Calculated properties

[GW (G0W0@PBE)] HfTiZr₂O₈ (space group P4̄2m, No. 111), +3% uniaxial strain along [001]: theoretical lowest direct band-gap energy E_dir = 4.954 eV